{"formula": "tetragonal Al₂NAs", "sg": "P-4m2", "xc": "SCAN", "V/N [A^3/atom]": 15.5}
{"formula": "CsCl-type MgPd", "sg": "Pm-3m", "case": "+3% uniaxial strain along [001]", "xc": "AM05", "average DOS within approximately ±0.2 eV of the Fermi level [states/eV per atom]": 0.390, "average band velocity magnitude at EF [10⁵ m/s]": 6.562, "axial stress under uniaxial loading (tensile positive) [GPa]": -0.336}